Simulation summary

We ran DFT (LDA) on a Cs2MoOCl5(100) slab (I4mm) (3.6 Å film) (remark: doubtful: it includes the strain energy of another functional's geometry) and found that its specific surface energy is 0.21 J/m².